Calculated properties

[HSE06 on r2SCAN geometries] non-crystalline In–Ga–Zn oxide with [In]:[Ga]:[Zn] = 3:1:1, H atom (neighbours Zn at 1.68 Å (which has 3 O), Zn at 1.82 Å (3 O), In at 2.25 Å (5 O); nearest O at 2.55 and 2.75 Å) at an O vacancy holding one H (charge +1; as H on metal; the missing O was bonded to 2 In and 2 Zn; nearest metals Zn at 1.9 Å, Zn at 1.9 Å, In at 2.1 Å, In at 2.5 Å and Zn at 3.7 Å) (remark: such values missed their lab check, which had only other elements; a learned potential made the glass): quadrupole coupling C_Q of ²H = 0.051 MHz, field-gradient asymmetry η = 0.70
[PBEsol on HSE06 geometries] baddeleyite (zirconium(IV) oxide), Pt substitutional on Zr (Pt_{Zr}), charge -3, spin 1/2, about C1 symmetry, nucleus: Zr with 7 O at 2.08 to 2.31 Å and 1 Pt at 2.79 Å, 2.79 Å from the atom with the most spin (remark: hardly checked against measurements for such a metal; this charge is never the stable one; the isotropic part is numerically unsure by about 3 MHz; the isotropic part lacks core polarization): isotropic ⁹¹Zr hyperfine coupling a = 1.11 MHz
[DFT (r2SCAN)] non-crystalline In–Ga–Zn oxide with [In]:[Ga]:[Zn] = 2:1:3, O atom (bonded to 2 In and 1 Ga; 1.56 Å from the defect) at interstitial H (charge -1; as a hydroxyl; nearest metals Zn at 2.3 Å, In at 2.5 Å, Zn at 2.6 Å, In at 2.8 Å and In at 2.8 Å) (remark: not checked against measurements; a learned potential made the glass; it may ionize in a larger cell; metals trap two of the electrons, and in HSE06 such forms are almost never as stable as charge +1; without the cell's charged background, about 0.2 eV higher per unit of positive charge; with the core hole its sign may differ): initial-state O 1s binding-energy shift (relative to its element's mean in the defect-free film) = -0.45 eV, initial-state O 1s binding-energy shift (relative to the same atom without the defect) = 0.08 eV
[DFT (r2SCAN)] amorphous In-Zn-O with In:Zn = 2:1, O atom (bonded to 1 In and 3 Zn; 3.13 Å from the defect) at an O vacancy (charge 0; the missing O was bonded to 1 In and 3 Zn; nearest metals Zn at 1.9 Å, In at 2.2 Å, Zn at 2.3 Å, Zn at 2.3 Å and In at 3.3 Å) (remark: such values missed their lab check; a learned potential made the glass; includes a lasting rearrangement of the glass): quadrupole coupling C_Q of ¹⁷O = 2.68 MHz, field-gradient asymmetry η = 0.31
[DFT (r2SCAN)] amorphous Ga-Zn-O with Ga:Zn = 1:1, Ga atom (bonded to 4 O; to 5 O without the defect; 3.81 Å from the defect) at an O vacancy (charge 0; the missing O was bonded to 4 Zn; nearest metals Zn at 1.8 Å, Zn at 1.8 Å, Zn at 1.9 Å, Zn at 3.0 Å and Ga at 3.3 Å) (remark: such values missed their lab check; a learned potential made the glass): quadrupole coupling C_Q of ⁷¹Ga = 17.1 MHz, field-gradient asymmetry η = 0.33
[hybrid DFT (HSE06)] ferroelectric orthorhombic hafnium(IV) oxide, Sc substitutional on Hf neighboring H at an interstitial site (Sc_{Hf}–H_{i}), charge -1, spin 1/2, about C1 symmetry, nucleus: O with 4 Hf at 2.11 to 2.27 Å, 2.7 Å from the atom with the most spin (remark: this charge is never the stable one; the electron may be partly the host's own; the sign means little, as η is near 1): quadrupole coupling eQVzz/h of ¹⁷O = -1.14 MHz, field-gradient asymmetry η = 0.93
[DD-PBE0 on HSE06 geometries] argutite (germanium(IV) oxide), vanadium substitutional on Ge, charge 0, spin 1/2, about D2h symmetry, nucleus: Ge with 6 O at 1.87 to 1.92 Å, 2.89 Å from the atom with the most spin, mean of 2 alike: quadrupole coupling eQVzz/h of ⁷³Ge = -19.0 MHz, net spin on the atom (in its Voronoi cell) = 0.009 electrons
[RPBE] zirconium diffusing along a symmetric Σ3 (111)[1-10] tilt boundary in FCC copper (remark: the same calculation in r2SCAN missed its lab check): energy of the substitutional Zr above the most stable state of Zr there = 0.00 eV, energy of the pair of substitutional Zr and a vacancy on Cu sites above the most stable state of Zr there = 0.77 eV
[r2SCAN on HSE06 geometries] h-BN (space group P63/mmc), B on N's site next to C on N's site, at the measured lattice, charge 0, spin 1/2, about C1 symmetry: net spin on all the B atoms = 0.77 electrons, net spin on all the C atoms = 0.08 electrons, net spin on all the N atoms = 0.15 electrons
[DFT-PBEsol] diamond-cubic germanium (space group Fd-3m, cubic), substitutional C neighboring substitutional N (C_{Ge}–N_{Ge}), at the measured lattice, charge -1, C3v symmetry, local vibrational mode: the 2nd highest of 3, 2-fold degenerate (remark: the cell may be too small): harmonic wavenumber (64-site cell, one k-point) = 568 cm-1
[DLPNO-CCSD(T)/CBS//B3LYP-D4 plus ωB97M-V/SMD solvation] aqueous F⁻-assisted H2O2 oxidation of the Si-Si bond of SiH2(OH)-SiH3, a cluster model for silicon, 3 extra explicit H2O, preassociated etchant at 1 mol/L, multistep oxidation (remark: this method missed its lab check): Gibbs energy of the reactant complex relative to the separated reactants (25 °C) = 13.4 kJ/mol, Gibbs energy of the first intermediate relative to the separated reactants (adduct, 25 °C) = 43.2 kJ/mol, Gibbs energy of the second transition state relative to the separated reactants (2 H transfers, 25 °C) = 58.4 kJ/mol, Gibbs energy of the second intermediate relative to the separated reactants (adduct, 25 °C) = 41.7 kJ/mol, Gibbs energy of the third transition state relative to the separated reactants (Si-O forms, Si-Si breaks, O-O breaks and H transfer, 25 °C) = 55.4 kJ/mol, Gibbs energy of the product complex relative to the separated reactants (25 °C) = -529.8 kJ/mol
[DFT-PBEsol] hydroxylated bixbyite Y2O3(111), with 3.1 bridging OH per nm², band of the rock of CH3 bonded to Si (the 3rd highest in wavenumber of 3 such; one mode per cell) at the reacting site after the step O-H* + SiMe3(NMe2) → O-SiMe3* + HNMe2, 1.9 nm² cell (remark: not checked against measurements; the product may have lower forms; rough, from few k-points): infrared intensity (per cell, summed over both in-plane directions) = 0.5 km/mol
[DFT-PBEsol] α-cristobalite SiO2(101) surface with 4.9 single silanol groups per nm², band of the antisymmetric deformation of CH3 bonded to Si (6 modes per cell) at the reacting site before the step O-SiMe3* + GaMe3 → O-GaMe2* + SiMe4 (earlier: SiMe3(NMe2) binds at O-H and loses NMe2 as HNMe2), 1.6 nm² supercell (remark: such values missed their lab check in r2SCAN+rVV10): harmonic wavenumber (intensity-weighted mean) = 1388 cm-1
[RPBE//rev-vdW-DF2] Al(acac)Cl adsorbed on Al/Ru-terminated RuAl(110), acac: acetylacetonate (remark: the same calculation in rev-vdW-DF2 missed its lab check): formation energy (against Al(s), CH4(g), H2O(g), HCl(g) and H2(g)) = 3.28 eV
[LAK on r2SCAN geometries] amorphous In-Ga-Zn oxide (In:Ga:Zn = 4:2:3), O vacancy with one H 3.5 Å away (charge 0; as H on metal; the missing O was bonded to 1 In, 1 Ga and 2 Zn; the metals nearest to the vacant site are In at 1.7 Å, In at 2.2 Å, In at 2.3 Å, Zn at 2.9 Å and Ga at 3.4 Å) (remark: not checked against measurements; a learned potential made the glass; this form is never the stable one in HSE06): standard deviation of the whole ESR pattern from In, Ga and H hyperfine splittings = 236.4 mT, standard deviation of the whole ESR pattern from In, Ga and H hyperfine splittings (without the nucleus that adds most) = 49.8 mT, participation ratio of the spin (as a share of a cell of about 170 atoms) = 0.059
[HSE06 on r2SCAN geometries] non-crystalline In–Ga–Zn oxide with [In]:[Ga]:[Zn] = 2:3:1, O atom (bonded to 2 In, 1 Ga and 1 Zn; 3.56 Å from the defect) at an O vacancy with one H 3.4 Å away (charge -1; as H on metal; the missing O was bonded to 2 In, 1 Ga and 1 Zn; the metals nearest to the vacant site are In at 1.5 Å, In at 1.8 Å, In at 2.6 Å, In at 2.8 Å and Ga at 3.4 Å) (remark: such values missed their lab check; a learned potential made the glass; metals trap two of the electrons, and in HSE06 such forms are almost never as stable as charge +1): quadrupole coupling C_Q of ¹⁷O = 3.55 MHz